Calculated properties

compound & symmetry & system & method & result & measured \\
\hline
Ti7W(CO3)16 & P-1 & - & DFT-r2SCAN & mean atomic volume 11.7 Å^3/atom & - \\
Y₂InAl₂ & P4/mbm, No. 127 & - & r²SCAN+rVV10 & formation energy per atom -0.56 eV per atom & - \\
ZrTa₂C₃ (010) surface & Immm, No. 71 & - & BEEF-vdW, on RPBE's structures & E_ads of CO (BEEF-vdW) -0.73 eV & - \\
Sc₇Mg₅ & Cm, No. 8 & - & DFT-r2SCAN & shear modulus 26 GPa; Young's modulus (Y) 66 GPa & - \\
Y3PtO & Cmcm & (001) surface & r²SCAN+rVV10 & surface energy per unit area 1.24 J/m² & - \\
Ca₃Rh₄Sn₄ & I4̄3m, No. 217 & - & DFT-r2SCAN & bulk elastic modulus 94 GPa & - \\
Ir₃Sn₄ & Pnma, No. 62 & - & DFT-r2SCAN & net magnetic moment μ 0.00 μ_B/atom & - \\
SrZrTeO6 & P312 & - & a symmetry test for polarity (on r²SCAN's structure) & theoretical polarization switching field 0 MV/cm & - \\
ScSbS₃ (010) surface & Pnma, No. 62 & atoms: as cut & band alignment in G0W0 (on r²SCAN's bands) & IP (G0W0) 5.94 eV; E_vac − E_CBM (G_0W_0) 3.62 eV & - \\
Y₆In₃O₂ & I4/mmm, No. 139 & - & r²SCAN+rVV10 & density 5.65 g/cc; signed distance to the hull of all other phases (positive above) 87 meV per atom; atomization energy per atom 5.12 eV per atom; DOS at EF 0.40 per eV per atom & - \\
MgB₉N & R3̄m, No. 166 & - & DD-r²SCANH & calculated E_gap 2.62 eV & - \\
RbInTe & Cmcm, No. 63 & - & HSE06+D3 & calculated E_gap 0.29 eV & - \\
In₂Ga₄O₉ & C2/m, No. 12 & - & evGW0 from r²SCAN & Eg^dir (evGW₀) 4.50 eV & - \\
3R-copper(I) ferrite & - & - & DFT-HSE06 & formation energy per atom -1.28 eV per atom & formation enthalpy = -1.38 eV/atom (single crystal, 298 K) \\
Nb₃Te₄S₂ & C2/m, No. 12 & - & vdW-DF3-opt2 & net magnetic moment μ 0.00 μ_B/atom & - \\
barium tungsten oxide-II & - & - & r²SCAN+rVV10 & formation energy per atom -2.89 eV per atom & BaWO4 (I41/a): formation enthalpy = -407.7 kcal/mol (298 K) \\